Computed values

| compound | symmetry | functional | result |
|---|---|---|---|
| tetragonal KMnCrSe2 | #119 | HSE06 | formation energy -1.0 eV per atom |
| monoclinic RbAuO(O2) | #15 | r2SCAN | volume 20 Å³ per atom |